Computed values

Calculations on the reaction O-H* + Ru(EtCp)2 → O-Ru(EtCp)* + EtCpH (Ru(EtCp)2 = bis(ethylcyclopentadienyl)ruthenium) at a full inhibitor layer of (diethylamino)trimethylsilane (bound by SiMe3(NEt2) + H* → SiC3H9* + C4H11N; 0.7 per nm²) on SiOCH model surface of methylated a-SiO2 (2.8 Si-CH3/nm², 1.4 OH/nm²) (1.45 nm² cell, gas at 10 Pa) with transition-state theory on optB88-vdW//r2SCAN+rVV10 (remark: not checked against measurements; one patch of a glass that a learned potential made; the slab may have a lower form; with estimated vibrations) yield an Arrhenius activation energy Ea with the adsorbed state as initial state, T = 250 °C of 2.31 eV, a log10(k/s⁻¹) from the adsorbed state at 250 °C of -9.1, a log10 of the reverse rate constant in s⁻¹ at 250 °C of 6.9, a kB T² d ln k_des/dT for the gaseous product at 250 °C of 1.35 eV, a log10 k_des (k_des in s⁻¹) for the gaseous product at 250 °C of 6.2 and a log10 of the reaction probability per surface collision at 250 °C of -18.8.
Calculations on Cr on Ga's site in InGaZnO4 (P2/m) (Ga and Zn ordered in rows, charge 0, spin 3/2, about Cs symmetry, nucleus: Ga with 5 O at 1.86 to 2.20 Å, 3.36 Å from the atom with the most spin, mean of 2 alike) with r2SCAN on HSE06 geometries yield a CQ(⁶⁹Ga) of 12.9 MHz and an atomic spin population (Voronoi partitioning) of 0.009 electrons.